Computed values

With r2SCAN+rVV10, we obtain for Sr/Sn co-substituted wurtzite GaN with cation-site fractions of 8.33% Sr and 8.33% Sn (unstressed, disorder represented by a single Ga40Sr4Sn4N48 quasirandom cell) a mean BEC of N perpendicular to c of -2.69 e and an average cc component of the Born effective charge tensor of N of -2.82 e.